* Mg3(BO3)F3 in P63/m, (10-11) surface: r2SCAN ionisation energy 6.81 eV
* Ga₂AlN₃ in No. 44, (010) facet: r2SCAN+rVV10 ionisation energy 6.08 eV
* LuGeO₃Cl in No. 12, (001) facet: r2SCAN ionisation energy 7.92 eV
* SrTa₂N₄ in No. 63, (110) facet: r2SCAN ionisation energy 4.65 eV
* LaBiO₄ in No. 15, (021) facet: r2SCAN ionisation energy 5.75 eV
* LiNbO3-type ZnSnO3 in R3c, (11-20) surface: PBEsol ionisation energy 7.01 eV
* perovskite CaHfS₃, (121) facet: r2SCAN+rVV10 ionisation energy 6.44 eV
* BaSn₃O₄ in No. 160, (112̄0) facet: r2SCAN ionisation energy 5.36 eV
* BaFeO₄ in No. 88, (112) facet: r2SCAN ionisation energy 6.23 eV
* Sr₃WN₃ in No. 176, (0001) facet: r2SCAN ionisation energy 2.42 eV
* HoAsO₄ in No. 141, (100) facet: r2SCAN (remark: 4f levels left out) ionisation energy 7.82 eV
* TlBiSe₂ in No. 166, (0001) facet: r2SCAN+rVV10 ionisation energy 4.32 eV
* 2H-CuAlO₂, (101̄0) facet: r2SCAN ionisation energy 4.81 eV
* Sr₂NbN₃ in No. 15, (010) facet: r2SCAN+rVV10 ionisation energy 2.48 eV
* Sr₂Sc₂O₅ in No. 64, (001) facet: r2SCAN ionisation energy 4.14 eV
* BiInS₂ in No. 11, (111̄) facet: r2SCAN+rVV10 ionisation energy 5.12 eV